Simulation summary

H-atom loss on electron ionization of gaseous TaH2F2 (products: TaHF2⁺ + H + 2 e⁻)
functional: r2SCAN-D4//ωB97X-D3(BJ)
remark: not checked against measurements
thermochemical threshold energy at 0 K: 11.10 eV

gas-phase ion-pair formation e⁻ + InMe2(nPr) → InMe(nPr)⁺ + CH3⁻ + e⁻
functional: r2SCAN-D4//ωB97X-D3(BJ)
remark: not checked against measurements
thermochemical threshold energy at 0 K: 8.25 eV